{"formula": "orthorhombic CrLaC₂", "sg": "Amm2, #38", "case": "at a pressure of 4 GPa", "xc": "DFT (PBEsol)", "mean Fermi speed [10⁵ m/s]": 2.162, "electron spin polarization in an energy window around EF [%]": -0.28, "maximum local spin moment [μB]": 1.358, "E_MAE (easy axis > 0) [meV per atom]": -0.027, "K_MCA (> 0 for an easy axis) [MJ/m³]": -0.317, "orbital contribution to the magnetic moment of the most magnetic element [μB]": -0.008}
{"formula": "cubic SnTi₃", "sg": "Pm3̄m, #221", "case": "-2.4% (110) biaxial strain", "xc": "rev-vdW-DF2", "remark": "doubtful", "mean Fermi speed [10⁵ m/s]": 1.902}
{"formula": "cubic Pt₃V", "sg": "Pm3̄m, #221", "case": "+3% (001) biaxial strain, out-of-plane dimension fixed", "xc": "DFT (r2SCAN)", "remark": "doubtful", "mean Fermi speed [10⁵ m/s]": 2.853}
{"formula": "orthorhombic PtEu", "sg": "Cmcm, #63", "xc": "optPBE-vdW", "mean Fermi speed [10⁵ m/s]": 0.529, "electron spin polarization in an energy window around EF [%]": 94.77, "maximum local spin moment [μB]": 6.478}
{"formula": "tetragonal PdZrSc₂", "sg": "P4/mmm, #123", "case": "-1% (001) biaxial strain", "xc": "DFT (PBEsol)", "mean Fermi speed [10⁵ m/s]": 2.979, "E(ε) − E(0) [meV per atom]": 1.616, "⟨σ∥⟩ (tension positive) [GPa]": -1.399}
{"formula": "ScBi", "sg": "Pm-3m", "xc": "DFT (LDA)", "remark": "doubtful", "mean Fermi speed [10⁵ m/s]": 3.021}
{"formula": "L10 CuAu", "sg": "P4/mmm, #123", "case": "+0.8% uniaxial deformation along [110]", "xc": "TPSS", "remark": "doubtful", "mean Fermi speed [10⁵ m/s]": 9.523}
{"formula": "tetragonal Pt₂CoCr", "sg": "P4/mmm, #123", "case": "+4.5% (001) biaxial strain, out-of-plane dimension fixed", "xc": "DFT (r2SCAN)", "remark": "doubtful", "mean Fermi speed [10⁵ m/s]": 2.671}